Calculations on interfacial F in the Ir(111)/N-TiN(111) coincidence interface (N-terminated TiN) (1 solute per 1.02 nm², 16:13 surface unit cell match, twist angle 13.9°, TiN strain 0.8% and 0.8%) with DFT-r2SCAN (remark: not checked against measurements; an idealized interface, with no sites tried inside the TiN) yield a free-surface segregation energy from a substitutional site in bulk Ir (negative if bound) (solute on the Ir fracture surface) of -4.40 eV.
With DFT-r2SCAN, we obtain for phosphorus impurity at the CSL Σ3 (112)[1-10] symmetric tilt boundary in face-centred cubic iridium (areal solute density 1/0.72 nm⁻²) (remark: not checked against measurements) a free-surface segregation energy from a substitutional site in bulk Ir (negative if bound) (solute left where the cleavage finds it) of -3.95 eV.
Calculations on Th at the coincidence-site interface formed by Ir(111) and wurtzite-type AlN(000-1) with N termination (1 solute per 0.77 nm², 4:3 surface unit cell match, twist angle 30°, AlN strain 1% and 1%) with DFT-r2SCAN (remark: not checked against measurements; an idealized interface, with no sites tried inside the AlN) yield a free-surface segregation energy from a substitutional site in bulk Ir (negative if bound) (solute on the Ir fracture surface) of -6.53 eV.
With DFT-r2SCAN, we obtain for Cl solute at the Ir(111)∥bcc-Ta(110) CSL interface (solute coverage 1 atom per 0.77 nm², 6:5 coincidence cell, 19.5° rotation, Ta strained 0.8% and -1.3%) (remark: not checked against measurements; an idealized interface, with no sites tried inside the Ta; the conductor would break within itself first) a free-surface segregation energy from a substitutional site in bulk Ir (negative if bound) (solute on the Ir fracture surface) of -6.27 eV.